Task: estimate the r²SCAN result for orthorhombic Mg₂TaIr₃ [#65].
Answer: magnetic moment per atom 0.00 Bohr magnetons per atom

Q: What does r2SCAN+rVV10 give for monoclinic Cu₂Te₃ [#12]?
A: The magnetic moment per atom is 0.00 Bohr magnetons per atom.

Task: estimate the r²SCAN result for SrHf4Se8 [R-3m].
Answer: magnetic moment per atom 0.00 Bohr magnetons per atom

Task: estimate the r²SCAN result for orthorhombic YPdAg [#51].
Answer: magnetic moment per atom 0.00 Bohr magnetons per atom

Task: estimate the r²SCAN result for monoclinic Sr₅YO₆ [#12].
Answer: magnetic moment per atom 0.00 Bohr magnetons per atom

Task: estimate the r²SCAN result for tetragonal Pu₅Ir₃ [#140].
Answer: magnetic moment per atom 0.00 Bohr magnetons per atom

Q: What does r2SCAN+rVV10 give for hexagonal DyZn₅ [#191] (remark: 4f moments left out)?
A: The magnetic moment per atom is 0.00 Bohr magnetons per atom.

Task: estimate the r2SCAN0 result for triclinic Y₈NiAl₇O₂₄ [#2] (remark: the magnetic order is undecided).
Answer: magnetic moment per atom 0.03 Bohr magnetons per atom

Task: estimate the r²SCAN result for Cd2SnGeN4 [Pmn21].
Answer: magnetic moment per atom 0.00 Bohr magnetons per atom

Task: estimate the r²SCAN result for orthorhombic HfSn₁₁O₂₄ [#47].
Answer: magnetic moment per atom 0.00 Bohr magnetons per atom

Q: What does r²SCAN give for hexagonal Zr₂Fe₃Ir [#194]?
A: The magnetic moment per atom is 0.00 Bohr magnetons per atom.

Q: What does r2SCANh give for ScGa11Al4P16 [I-42m]?
A: The magnetic moment per atom is 0.00 Bohr magnetons per atom.

Task: estimate the r2SCANh result for CuAl(SO4)2 [C2/m].
Answer: magnetic moment per atom 0.00 Bohr magnetons per atom

Task: estimate the HSE06 result for γ-Mg₂GeO₄.
Answer: magnetic moment per atom 0.00 Bohr magnetons per atom

Q: What does r²SCAN give for monoclinic K₂BeO₂ [#14]?
A: The magnetic moment per atom is 0.00 Bohr magnetons per atom.

Q: What does r2SCAN+rVV10 give for tetragonal NiIr₃ [#139]?
A: The magnetic moment per atom is 0.31 Bohr magnetons per atom.

Q: What does HSEsol give for trigonal LaTiSbO₆ [#149]?
A: The magnetic moment per atom is 0.00 Bohr magnetons per atom.

Task: estimate the r²SCAN result for cubic In₃₁ZrN₃₂ [#221].
Answer: magnetic moment per atom 0.00 Bohr magnetons per atom

Q: What does r²SCAN give for cubic Au₄Al [#198]?
A: The magnetic moment per atom is 0.00 Bohr magnetons per atom.

Q: What does r²SCAN give for cubic Cr₄GeS₈ [#216]?
A: The magnetic moment per atom is 0.00 Bohr magnetons per atom.

Task: estimate the r²SCAN result for Mn2Co3Si [P63/mmc].
Answer: magnetic moment per atom 2.08 Bohr magnetons per atom

Task: estimate the r2SCANh result for Be2TeS [I-42d].
Answer: magnetic moment per atom 0.00 Bohr magnetons per atom

Task: estimate the r²SCAN result for hexagonal InMoS₂ [#187].
Answer: magnetic moment per atom 0.00 Bohr magnetons per atom

Task: estimate the r2SCAN+rVV10 result for tetragonal ZrTaC₂ [#141].
Answer: magnetic moment per atom 0.00 Bohr magnetons per atom

Q: What does r²SCAN give for triclinic AsTeS₂ [#1]?
A: The magnetic moment per atom is 0.00 Bohr magnetons per atom.

Task: estimate the r2SCAN+rVV10 result for monoclinic AgIn₃₆Te₁₇Se₁₈ [#8].
Answer: magnetic moment per atom 0.00 Bohr magnetons per atom

Task: estimate the r²SCAN result for HfZr3N2 [P-3m1] (remark: the magnetic order is undecided).
Answer: magnetic moment per atom 0.13 Bohr magnetons per atom

Q: What does r²SCAN give for K3As2Te4 [C2/c]?
A: The magnetic moment per atom is 0.00 Bohr magnetons per atom.

Task: estimate the r²SCAN result for orthorhombic Cu₂GeSeS₂ [#44].
Answer: magnetic moment per atom 0.00 Bohr magnetons per atom

Task: estimate the r²SCAN result for orthorhombic Ba₂IrO₃ [#71].
Answer: magnetic moment per atom 0.00 Bohr magnetons per atom

Task: estimate the r2SCAN+rVV10 result for alpha-Li₂O.
Answer: magnetic moment per atom 0.00 Bohr magnetons per atom

Task: estimate the HSE06 result for cubic Pr₇ZrNi₈Bi₈ [#216] (remark: 4f moments left out).
Answer: magnetic moment per atom 0.00 Bohr magnetons per atom